Simulation summary

1. ZnInGaO4 (R3m), gallium-site lanthanum: HSE06 (remark: a charge may not be stable; the carriers may be the host's own) most positive stable charge state 2 e
2. electron-impact ion-pair formation from gas-phase Nb(C(CH3)3)Cl4, e⁻ + Nb(C(CH3)3)Cl4 → NbCl4⁻ + (CH3)3C⁺ + e⁻: PBE0-D3(BJ)//ωB97X-D3(BJ) (remark: not checked against measurements) minimum energy thermochemically required for the reaction at 0 K 5.30 eV
3. zincite (ZnO), aluminum–copper defect pair (Al_Zn–Cu_Zn), charge 0, C1 symmetry, atom: the defect's Al, with 4 O as neighbours: r²SCAN (remark: the structure may be metastable in r2SCAN) Einstein wavenumber ν̃_E in the stiffest direction with the remaining atoms held fixed 538 cm^-1, single-atom vibrational frequency along the axis of intermediate stiffness with all other atoms frozen 492 cm^-1, ν̃_E (softest axis, all other atoms fixed) 480 cm^-1
4. migration of the H atom deeper into Ru at its (10-10) surface, H coverage 10.1 nm⁻² (7 atoms/cell), the most weakly held adatom going from its lowest-energy surface site to its lowest-energy site at depth ≤2.15 Å, the rest remaining adsorbed, no tunneling: r2SCAN+rVV10 + harmonic transition-state theory on rescaled rev-vdW-DF2 geometries and vibrations (remark: not checked against measurements) decadic logarithm of the 200 °C rate coefficient in s⁻¹ 1.2, decadic logarithm of the 300 °C rate coefficient in s⁻¹ 3.2, decadic logarithm of the 400 °C rate coefficient in s⁻¹ 4.7
5. amorphous Ga-Zn oxide (Ga:Zn = 2:1), Zn atom (bonded to 4 O; 2.63 Å from the defect) at interstitial H (charge -1; as H on metal; nearest metals Ga at 1.6 Å, Ga at 2.5 Å, Zn at 2.6 Å, Ga at 2.9 Å and Ga at 3.1 Å): HSE06 on r2SCAN geometries (remark: such values missed their lab check; a learned potential made the glass; usually not the lowest form at this charge) C_Q (e²qQ/h) of ⁶⁷Zn 11.5 MHz
6. α-quartz SiO2 (P3221), Mg on Si's site next to Mg on Si's site, charge -1, spin 1/2, about C1 symmetry, nucleus: O with 1 O at 1.32 Å and 1 Si at 1.70 Å, 1.32 Å from the atom with the most spin: PBEsol on HSE06 geometries isotropic part of the ¹⁷O hyperfine tensor -12.2 MHz, ¹⁷O dipolar hyperfine coupling T (A∥ = a_iso + 2T) -49.8 MHz, ¹⁷O C_Q -12.8 MHz, Voronoi atomic spin population ρ 0.280 electrons
7. clean Ge(100)-p(2×2) surface with asymmetric dimers, C atom (bonded to H, C and 2 Co) of intact adsorbed dicobalt hexacarbonyl tert-butylacetylene, surface coverage 0.78 nm⁻²: r2SCAN ΔSCF on r2SCAN+rVV10 geometries (remark: not checked against measurements; partly dissociated, with a bond stretched by over 18%; less sure, as electrons probably drifted into a level that the hole pulls down) core-level C 1s binding-energy shift (relative to C bonded to H, C and 2 Co in gaseous CCTBA) -1.50 eV, final-state (screening) part of the C 1s shift (relative to C bonded to H, C and 2 Co in gaseous CCTBA) -1.79 eV
8. amorphous In-Zn-O with In:Zn = 1:2, O atom (bonded to 1 In and 3 Zn; 3.95 Å from the defect) at an O vacancy with one H 2.9 Å away (charge -1; as H on metal; the missing O was bonded to 1 In and 3 Zn; the metals nearest to the vacant site are Zn at 1.5 Å, Zn at 1.6 Å, Zn at 1.9 Å, In at 2.7 Å and In at 2.9 Å): r²SCAN (remark: such values missed their lab check; a learned potential made the glass; metals trap two of the electrons, and in HSE06 such forms are almost never as stable as charge +1) ¹⁷O QCC (C_Q) 1.59 MHz, electric-field-gradient (EFG) asymmetry η 0.44
9. amorphous In-Ga-Zn oxide (In:Ga:Zn = 1:1:4), In atom (neighbours O at 2.07, 2.13, 2.15, 2.16 and 2.36 Å; nearest metal Zn at 3.03 Å; 4.94 Å from the defect) at an O vacancy (charge +1; the missing O was bonded to 4 Zn; nearest metals Zn at 1.8 Å, Zn at 2.1 Å, Zn at 3.1 Å, Zn at 3.2 Å and In at 3.4 Å): LAK on r2SCAN geometries (remark: a learned potential made the glass; it may ionize in a larger cell; this form is never the stable one in HSE06) s-orbital spin population in the atom's PAW sphere 0.003 electrons, p component of the local spin magnetization in the PAW sphere 0.001 electrons, d component of the site-projected spin magnetisation (PAW sphere) 0.000 electrons
10. amorphous multicomponent oxide with In, Ga and Zn cations in a mole ratio of 1:4:1, O atom (bonded to 2 Ga and 1 Zn; 3.00 Å from the defect) (the higher in shift of 2 such) at an O vacancy holding one H (charge +1; as H on metal; the missing O was bonded to 1 In, 2 Ga and 1 Zn; nearest metals Ga at 1.8 Å, In at 2.3 Å, Ga at 2.8 Å, Zn at 2.9 Å and Zn at 3.2 Å): r²SCAN (remark: not checked against measurements; a learned potential made the glass; without the cell's charged background, about 0.2 eV higher per unit of positive charge; with the core hole its sign may differ) initial-state chemical shift of the O 1s binding energy from its mean in the defect-free film 0.37 eV, ΔE_B(O 1s, initial state) with respect to the same site in the defect-free cell 0.28 eV
11. Mg at the coincidence boundary between Mo (110) and 3C-SiC (111) terminated by Si, one impurity atom per 0.84 nm², near-coincidence match of 6:5 surface cells, in-plane rotation 19.5°, misfit accommodated by straining SiC 2.3% and 0.2%: RPBE (remark: not checked against measurements; an idealized interface, with no sites tried inside the SiC) solute binding energy at the most stable site relative to a substitutional site in bulk Mo, negative if bound -0.60 eV
12. homogeneous gas-phase silylation step VCl4 + SiH2Cl2 → V(SiHCl2)Cl3 + HCl: transition-state theory with Eckart tunneling on ωB97M-V//ωB97X-D3(BJ) (remark: not checked against measurements; spin-contaminated) log10 per-collision reaction probability (HPL, 100 °C) -26.7, log10 per-collision reaction probability (HPL, 200 °C) -22.1, log10 per-collision reaction probability (HPL, 300 °C) -19.0, log10 per-collision reaction probability (HPL, 400 °C) -16.8
13. P_Si at a Si dangling bond with two Si and one O back-bonds near the Si(001)/HfSiO4 interface, 0.6 Å inside the Si from interface 2, where its bottom (001) surface meets HfSiO4: r²SCAN (remark: one site in one model; not checked against measurements) passivation reaction energy (negative if exothermic) exchanging atoms with black P and Si (Fermi level at mid-gap of Si) -0.34 eV
14. reaction 13/6 [AlCl3]2(g) + ZrI4(g) + 13/2 H2(g) → ZrAl3(s) + 4/3 AlI3(g) + 13 HCl(g): rev-vdW-DF2 (remark: this method missed its lab check, putting depositions too far uphill) electronic energy change of the reaction, ΔE 15.22 eV, reaction free energy at 200 °C with each gas at 1 bar 11.84 eV, reaction free energy at 300 °C with each gas at 1 bar 11.15 eV, reaction free energy at 400 °C with each gas at 1 bar 10.48 eV
15. gaseous SiCpCl3, name: trichloro(cyclopentadienyl)silane: binary-encounter-Bethe (BEB) theory on G0W0 levels//ωB97X-D3(BJ) (remark: not checked against measurements) electron energy at the ionization cross section maximum 70 eV
16. reaction Ru(dmbd)(CO)3* → Ru(CH3C(CH2)C(CH2)CH2)(CO)3* + H* on Al-terminated RuAl(100) precovered with 14.9 Al per nm², 1.61 nm² cell, dmbd: 2,3-dimethylbutadiene: rev-vdW-DF2 (remark: this method missed its lab check on clean surfaces' barriers; the surface itself rearranges; an adsorbed state may be short-lived; the barrier may be far too high, as the path may not begin at the reactant's lowest pose; the layer is metastable; DFT didn't follow the whole path) energy barrier for the surface reaction from the adsorbed initial state 1.45 eV
17. Al(111) (clean surface), F atom (bonded to W, and to Al of the surface; one of 3 alike) of intact adsorbed WF6, surface coverage 0.91 nm⁻²: r2SCAN ΔSCF on r2SCAN+rVV10 geometries (remark: not checked against measurements; partly dissociated, with a bond stretched by over 18%; at best metastable, as a reacted form is lower) F 1s binding energy shift relative to F bonded to W in gas-phase WF6 (work function of the adsorbate-free surface added) -4.25 eV, F 1s BE shift, initial-state part (adsorbate-free surface WF added, reference: F bonded to W in gas-phase WF6) -1.67 eV, F 1s BE shift due to final-state effects, referenced to F bound to W in WF6 vapor (WF of the adsorbate-free surface added to the BE) -2.58 eV
18. P21/c HfO2 with 12.5% of the cations replaced by Y, charge-balanced by O vacancies at 3.12% site concentration, polar-phase (001) in-plane lattice, ε_∥ = +2%, this phase in its lowest-energy epitaxial orientation, single quasirandom Hf28Y4O62 supercell: r2SCAN+rVV10 crystal density 9.390 g/cm^3, effective polar vibrational mode frequency 335 cm^-1
19. t-HfO2 (001) slab in vacuum (P42/nmc, 6 cation layers), indices based on a 3.6 × 3.6 × 5.2 Å unit cell, +3% in-plane biaxial strain, no adsorbates: one-shot HSE06 on r2SCAN+rVV10 orbitals and geometries (remark: this method missed its lab check; it may have no barrier to the lower form; only metastable; the k-mesh can miss a band edge) ionisation potential from the bulk valence band maximum averaged over the two faces 8.43 eV
20. thermal ALD of Ni on Ni(111) from Ni(EtCp)2, then N2O, doses: 10 Pa for 2 s then 100 Pa for 10 s, with 5 s purges: a mean-field microkinetic model on rev-vdW-DF2 (worse than guessing on published processes) (remark: this model missed its lab check; may miss an oxide, with no Hubbard U; the model has no sink for the precursor's carbon, so any that stays limits growth; rests on which adsorbates are assumed to crowd each other; the precursor may go on decomposing, so the real window may end far lower; the film may be impure) lower bound of the atomic layer deposition temperature window, scanned over 50–400 °C 275 °C
21. amorphous Ga-Zn oxide (Ga:Zn = 1:2), O atom (neighbours Ga at 1.92 Å (which has 4 O), Ga at 1.93 Å (4 O), Zn at 1.94 Å (3 O); 2.93 Å from the defect) at an O vacancy holding one H (charge +1; as H on metal; the missing O was bonded to 1 Ga and 3 Zn; nearest metals Ga at 1.9 Å, Zn at 2.0 Å, Zn at 2.5 Å, Zn at 2.6 Å and Zn at 3.5 Å): r²SCAN (remark: not checked against measurements; a learned potential made the glass; without the cell's charged background, about 0.2 eV higher per unit of positive charge; with the core hole its sign may differ) initial-state chemical shift of the O 1s binding energy from its mean in the defect-free film 0.42 eV, ΔE_B(O 1s, initial state) with respect to the same site in the defect-free cell 0.24 eV
22. an extra Ba atom in amorphous Si2N2O, charge +2, Fermi level at mid-gap, mean over cells' lowest sites: HSE06 on r2SCAN geometries (remark: not checked against measurements; a learned potential made the glass) formation energy with μ_Ba set to the energy of an isolated Ba atom -3.46 eV
23. 4H-SiC(0001) slab with one H adsorbed on every first-layer Si atom, band of the umbrella of CH3 bonded to N (mixed with the antisymmetric deformation of CH3 bonded to N; 6 modes per cell) at the reacting site after the step Si-H* + Hf(NMe2)4 → Si-Hf(NMe2)3* + HNMe2, supercell cross-section 1.0 nm²: r2SCAN+rVV10 (remark: the product may have lower forms) intensity-weighted average harmonic wavenumber 1443 cm^-1, harmonic wavenumber with deuterium substituted for hydrogen 1101 cm^-1
24. monoclinic (P21/c) Hf0.5Zr0.5O2 with Y on 6.25% of the cation sites and P on 6.25% of the cation sites, stress-free, one quasi-random Hf14Zr14Y2P2O64 cell: r2SCAN+rVV10 average effective coordination number of P 4.0, average bond length of P 1.555 Å, average effective coordination number of O 3.0, average bond length of O 2.055 Å